First-principles data

| compound | symmetry | case | method | remark | result |
|---|---|---|---|---|---|
| MoReS₂Te₂ | Imm2 | (110)-oriented surface, 5.0 Å film | GGA-PBEsol | - | E_vac − E_F 4.77 eV |
| TiWC | P3m1 | (112̄0)-oriented surface, 4.5 Å film | GGA-PBEsol | - | E_vac − E_F 3.69 eV |
| TaWCo₆ | P4/mmm | neutral Co monovacancy (VCo) (next to 8 Co and 4 Ta), under -3.6% of biaxial strain in the (001) plane, 32-atom cell | GGA-PBEsol | doubtful | total spin magnetic moment of the cell 3.718 Bohr magnetons |
| Ta₂NbC₂Si | I4mm | - | GGA-PBEsol | - | DOS within ~0.4 eV of E_F 0.340 states/eV per atom |
| KHg₂ | Imma | (110)-oriented surface, 8.6 Å film | r²SCAN | - | E_vac − E_F 2.72 eV |
| SnGe₂O₆ | C2 | - | GGA-PBE | - | calculated band gap 2.43 eV |
| rutile GeO₂ | P4₂/mnm | (100)-oriented surface, 9.0 Å film | LAK | doubtful: it includes the strain energy of another functional's geometry | surface energy σ 1.24 J/m^2 |
| In₅PAs₄ | Cm | Te on the As site (TeAs) (site 1 of 4), 1 in 12 | DFT-LDA | doubtful: it includes the strain energy of another functional's geometry | energy of substitution 0.24 eV |
| Mn3Ir | - | (0001) film, about 8 Å thick, with Mg for the outermost Mn | GGA-PBE | - | E_vac − E_F 4.15 eV |
| RbSn₄P₃O₁₂ | F4̄3c | - | MACE-MPA-0 (machine-learned potential) | - | heat of formation -2.11 eV/atom |
| Sc2Al3Ga | R-3m | - | GGA-PBE | doubtful: it includes the strain energy of another functional's geometry | enthalpy of mixing ΔH_mix from the Fd3̄m end members ScAl₂ and ScGa₂ -15.12 meV atom⁻¹ |
| hexagonal close-packed Ti | - | substitutional Mo atom (MoTi), under +1.6% of biaxial strain in the (0001) plane, 1 in 36 | PET-OMAD-S (machine-learned potential) | - | energy of substitution 0.49 eV |